DFT results

We ran r2SCAN-D4//ωB97X-D3(BJ) on the formation of the MgF⁺/F⁻ ion pair in electron collisions with free MgF₂ molecules (remark: not checked against measurements) and found that its thermochemical reaction threshold ΔE(0 K) is 10.46 eV.